{"compound": "CoMnSe2", "space_group": "Pc, monoclinic", "method": "DFT-HSE06", "theoretical band gap [eV]": 2.15}
{"compound": "Ce3Si4", "space_group": "Immm, orthorhombic", "method": "DFT-r2SCAN", "density [g/cm3]": 5.62, "energy relative to the most stable decomposition products [meV/atom]": -14, "E_coh [eV atom⁻¹]": 5.11, "total density of states (TDOS) at EF [per eV per atom]": 0.97}